Computed values

With MS-PBEl, we obtain for monoclinic C2H4O2SSe in Pc (remark: doubtful: it includes the strain energy of another functional's geometry) an energy of formation of -0.29 eV per atom.

With PBEsol, we obtain for CuNbO3 in R-3 a mean electron mass of 2.16 electron masses.

Calculations on monoclinic Ba2CaMgCd2Bi2As2 in Cm with HSE06 yield a density of 6.131 g/cm³, a mean distance to the nearest neighbour of 2.971 Å, a lattice constant a of 18.73 Å, a lattice constant b of 4.543 Å, a lattice constant c of 7.202 Å and a β of the conventional cell of 90.44 °.

Calculations on cubic K2CdZnF6 in Fm-3m with PBEsol yield a bulk modulus of 72 GPa.

With HSE06, we obtain for hexagonal VNiGa in P63/mmc a volume of 12.5 Å³ per atom.

Calculations on tetragonal Nb4Mn in I4/m (with the lattice vectors of V4Mn) with HSE06 yield a calculated band gap of 0.00 eV.

With PBEsol, we obtain for tetragonal CeTeF in P4/nmm a reflectance at 589 nm of 28.94 %, a refractive index at 589 nm of 2.997, an extinction coefficient at 589 nm of 0.946, a refractive index at 193 nm of 1.434 and an extinction coefficient at 193 nm of 1.774.

With MS0, we obtain for cubic CoPt7 in Fm-3m (remark: doubtful: the cell isn't fully relaxed) a net moment of 0.46 μB per atom.

Calculations on orthorhombic ZrTaPt8 in Cmmm (with the lattice vectors of ZrTaAu8) with r²SCAN-L yield a density of states within about 0.2 eV of the Fermi level of 1.488 states/eV per atom.

Calculations on monoclinic Co2NiAg in P21/m with r2SCAN yield a calculated band gap of 0.00 eV.

With PBEsol, we obtain for tetragonal SrPd2Si2 in P4/nmm a volume of 18.1 Å³ per atom.

With r2SCAN, we obtain for monoclinic Ca2Ti2SnO8 in C2/m (+3% uniaxial deformation along [001]) an energy relative to the unstrained cell of 7.020 meV/atom and a uniaxial stress, positive in tension of 5.890 GPa.

With PBEsol, we obtain for monoclinic Ca2Co2N3 in C2/m (at 10 GPa) a lattice constant a of 9.667 Å, a lattice constant b of 3.205 Å, a lattice constant c of 5.380 Å, a density of 4.999 g/cm³, a mean distance to the nearest neighbour of 1.970 Å and a shortest distance from Co to its first shell of neighbours of 1.815 Å.

With PBEsol, we obtain for monoclinic CrSeBr in C2/m (spiral order, spins rotating in 120° steps) a net moment of 0.00 μB per atom.

Calculations on monoclinic BaAl2ZrO6 in P21/c (+2.4% biaxial strain in (001), no Poisson relaxation) with r2SCAN yield a calculated smallest direct gap of 4.604 eV.

Calculations on tetragonal MgHgSe2 in I-42d with r²SCANh yield a volume of 27.6 Å³ per atom.

Calculations on Pt3Pd2In in Fddd (at 7.5 GPa) with PBEsol yield a density of states within about 0.4 eV of the Fermi level of 0.799 states/eV per atom.

With r2SCAN, we obtain for hexagonal CsGeBi in P63mc a volume of 38.8 Å³ per atom.

Calculations on monoclinic C10H10Br4 in P21/c (at 4 GPa) with HSE06+D3(BJ) yield a calculated smallest direct gap of 3.706 eV.

With PBEsol, we obtain for rhombohedral double perovskite Ba2BiTaO6 (at 6 GPa) a mean electron mass of 0.48 electron masses.

With optB88-vdW, we obtain for ZnAs2F12 in P-1 (at 3 GPa) a calculated smallest direct gap of 4.491 eV.

With PET-MAD-S 1.6+D3(BJ) (machine-learned potential), we obtain for triclinic C18H14O2S2 in P-1 (at 2 GPa) a lowest optical phonon at the zone centre (negative if imaginary) of 62.68 cm⁻¹.

With r2SCAN, we obtain for Al a transverse speed of sound in a polycrystal of 4.010 km/s and an elastic Debye temperature of 530.0 K. Experiment gives Al (Fm-3m) a transverse speed of sound of 3.04 km/s (approximate) and a Debye temperature of 420 K (approximate value).

With HSE06, we obtain for Ni2CuSn in Pmmn (remark: doubtful: it includes the strain energy of another functional's geometry) an energy relative to the Fm-3m structure of 2.86 meV/atom.